compound	case	theory	closest Sn···Sn contact within the cluster [Å]	shortest interatomic distance to Te in the surface [Å]	net Bader charge of the cluster [e]	net Hirshfeld spin moment of the cluster [μ_B]	cluster–support adhesion energy, E_adh (gas-phase cluster fixed in the adsorbed geometry as reference, positive for binding) [eV]
4-atom tin nucleus on the surface of monolayer MoTe₂	lowest in energy among the flat-lying isomers	r2SCAN+rVV10	2.84	3.17	0.14	0.0	1.05